We ran PET-OMAD-S (machine-learned potential) on ZrMoC2 in P4/mmm, #123 (+1.5% biaxial strain in the (001) plane) and found that its energy relative to the unstrained cell is 9.217 meV/atom and its mean in-plane stress, positive in tension is 8.444 GPa.
We ran MACE-MPA-0 (machine-learned potential) on BiSb in Fm-3m, #225 and found that its bulk modulus is 45 GPa.
When Sr2Ag2CTe in P-6m2 is calculated with PBEsol, the volume is 23.9 Å³/atom.
When Sc6Al2CN in Fm-3m, #225 is calculated with PBE, the formation energy is -0.87 eV/atom.
We ran LDA on Mn5FeGe2 in Amm2, #38 (+4.5% shear strain between [100] and [010]) and found that its density of states within about 0.2 eV of the Fermi level is 1.191 states/eV per atom, its spin polarisation near the Fermi level is 35.84 %, its largest spin moment on one atom is 1.443 μB, its energy relative to the unstrained cell is 5.476 meV/atom and its shear stress is 3.408 GPa.
We ran PBE+D3 on InGaS2 in P-6m2 and found that its volume is 24.4 Å³/atom.
We ran rigid-ion Morse (force field) on MgNi3O4 in R-3m, #166 (+1.2% biaxial strain in the (11-20) plane) and found that its energy relative to the unstrained cell is 3.050 meV/atom and its mean in-plane stress, positive in tension is 4.312 GPa.
We ran PBEsol on MnZn4 in Im-3m (-1% uniaxial strain along [001]) (remark: not the ground state) and found that its volume is 18.0 Å³/atom.
We ran LDA on Ce2SiGe in Pmn21, #31 and found that its lattice constant a is 3.863 Å, its lattice constant b is 8.155 Å, its lattice constant c is 5.682 Å, its density is 7.068 g/cm³ and its mean distance to the nearest neighbour is 2.751 Å.
We ran PBE on HfTiNbN3 in Imm2 (+3% shear strain between [010] and [100]) and found that its density of states within about 0.2 eV of the Fermi level is 0.361 states/eV per atom.
When Ga4Al2N3As3 in P3m1, #156 (-3% biaxial strain in the (0001) plane) is calculated with LDA, the theoretical band gap is 0.00 eV.
We ran MACE-MPA-0+D3(BJ) (machine-learned potential) on Ga5P2As2Sb in R3m, #160 and found that its lowest optical phonon at the zone centre (negative if imaginary) is 39.06 cm⁻¹.